With r²SCAN+rVV10, we obtain for In2(O2)F6 (Fmmm, orthorhombic) (remark: elastically unstable) an elastic stiffness constant C11 of 130 GPa, an elastic stiffness constant C12 of 14.1 GPa, an elastic stiffness constant C13 of 1.6 GPa, an elastic stiffness constant C22 of 207 GPa, an elastic stiffness constant C23 of 6.4 GPa and an elastic stiffness constant C33 of 6.7 GPa. Calculations on Ba2AlS4 (barium aluminum sulfide) (P2_1/m, monoclinic) with r²SCAN+rVV10 yield an electric field gradient Vzz at Al of 2.28 ×10²¹ V/m², an electric field gradient asymmetry η at the aluminum nucleus of 0.47, an Al NQCC (absolute value) of 8.07 MHz and a highest Al NQR frequency of 2.33 MHz. Calculations on ScZr5P6 (scandium zirconium phosphide) (C2/m, monoclinic) with r²SCAN yield a real part of the relative permittivity at 633 nm of 1.6 and an absorptive part ε2 of the complex permittivity for 633 nm light of 7.8. With r²SCAN+rVV10, we obtain for C8H11Cl2O2PPd (P-1, triclinic) a ΔHf of -0.35 eV per atom.